We ran HSE06 on MgCd$_{3}$SeTe$_{3}$ (#160) (+3.6% shear strain between [11-20] and [0001]) and found that its theoretical band gap is 1.62 eV.

We ran rev-vdW-DF2 on alpha-PbO (P4/nmm) (remark: without LO-TO splitting) and found that its highest optical phonon frequency at Γ is 396 cm^-1.

We ran PBEsol on intermetallic Au$_{6}$Cu (#123) and found that its electrical resistivity at 300 K is 6.4 μΩ-cm.

We ran HSE06 on the scandium tungsten nitride ScWN$_{3}$ (#6) (remark: doubtful: it includes the strain energy of another functional's geometry) and found that its ΔH$_{f}$ is -0.99 eV/atom.